Computed values

crystal, space group, case, functional, remark, result
Zr₆RhSn, Pm-3, -, r²SCAN+SOC, -, density of states N(E) averaged over approximately EF ± 0.4 eV 1.086 states/eV per atom
LiBa₅Nb₄O₁₅, R-3m, "neutral interstitial niobium (Nbᵢ), 25-atom host supercell", HISS, -, density of states N(E) averaged over approximately EF ± 0.4 eV 0.236 states/eV per atom
Sr2Rh4BiSb3, C222, "Sn substituting for Sb (5-fold site), 1 in 9", PBEsol, -, density of states N(E) averaged over approximately EF ± 0.4 eV 0.658 states/eV per atom
TaNb₂Mo₁₃, P4/mmm, -, OFR2, doubtful, density of states N(E) averaged over approximately EF ± 0.4 eV 0.485 states/eV per atom
TiSi, Cmmm, "Nb substituting for Ti, 1 in 16", r2SCAN, -, density of states N(E) averaged over approximately EF ± 0.4 eV 0.551 states/eV per atom
VCo3, Pm-3m, -, optPBE-vdW, -, density of states N(E) averaged over approximately EF ± 0.4 eV 1.056 states/eV per atom
HfNiCuIn, P-3m1, "Ta substituting for Hf, 1 in 8", HSE06, -, density of states N(E) averaged over approximately EF ± 0.4 eV 0.378 states/eV per atom
CaY₂ZrP₄, P2/m, "niobium on the zirconium site (Nb_Zr), 1-in-4 replacement", HISS, -, density of states N(E) averaged over approximately EF ± 0.4 eV 0.108 states/eV per atom
In2Al2NAs3, Amm2, -, mBEEF, -, density of states N(E) averaged over approximately EF ± 0.4 eV 0.151 states/eV per atom
Pt₃AgO₆, Cmmm, -, PBEsol, doubtful, density of states N(E) averaged over approximately EF ± 0.4 eV 0.364 states/eV per atom
Si₇C₅Ge₂, Imm2, -, HSE06, -, density of states N(E) averaged over approximately EF ± 0.4 eV 0.089 states/eV per atom
MnPd2Au, P4/mmm, "neutral Pd vacancy, 32-atom cell", r²SCAN+rVV10, -, density of states N(E) averaged over approximately EF ± 0.4 eV 0.381 states/eV per atom; spin polarization around the Fermi energy -7.10 %; net μ_spin per cell 36.44 μB; largest single-site spin moment (m_max) 4.339 μB
Ag₆Cu₅Al, Amm2, -, HSE06, -, density of states N(E) averaged over approximately EF ± 0.4 eV 0.256 states/eV per atom
D022 TaPd₃, -, "scandium on the tantalum site (Sc_Ta), 20% Sc-doped", PBEsol, -, density of states N(E) averaged over approximately EF ± 0.4 eV 0.408 states/eV per atom
Ba₂AgGa₄Ge₃, C222, "thallium on the gallium site (Tl_Ga) (site 1 of 3), 1-in-12 replacement", r²SCAN+D3(BJ), -, density of states N(E) averaged over approximately EF ± 0.4 eV 0.325 states/eV per atom
Au₄In₃Sn₂Sb, P3m1, "neutral tin on the gold site (Sn_Au) (next to 1 Au, 1 In and 6 Sn), 30-atom host supercell", r2SCAN, -, density of states N(E) averaged over approximately EF ± 0.4 eV 0.365 states/eV per atom